DFT results

r2SCAN run on HfZrInAl (P4mm) finished: E_form = -0.4 eV atom⁻¹
MACE-MPA-0 (machine-learned potential) run on AcBiRb₂S₄ (P2/m), at a pressure of 4 GPa finished: volume per atom = 29 A^3/atom